r2SCAN ΔSCF on r2SCAN+rVV10 geometries run on amorphous HfO2 bearing 6.7 OH groups per square nanometer, surface O atom (bonded to Hf, and to Si of the adsorbate; accepting an H bond from O; level with the adsorbate-free surface's top heavy atom) beside reacted SiH3Cl (split into SiH3 (on O) and Cl (on Hf)), coverage 0.84 × 10¹⁴ cm⁻² (remark: its lab check passed, but had no case like this; one small patch, and a learned potential made the glass; other products may be lower) finished: BE(O 1s) relative to E_vac of the surface prior to adsorption (single-line experimental calibration) = 535.79 eV, O 1s binding energy shift relative to the substrate peak = 1.44 eV, initial-state contribution to the O 1s core-level shift relative to the substrate peak = 0.48 eV, final-state component of the O 1s CLS (referenced to the substrate line) = 0.96 eV